Compound  Space group  Case  Functional  Total spin magnetic moment of the cell [Bohr magnetons]  Maximum spin magnetic moment on a single atom [Bohr magnetons]
monoclinic TiMnO4  P2_1/c  neutral titanium-on-manganese antisite defect, 36-atom cell  GGA-PBEsol  3  2.386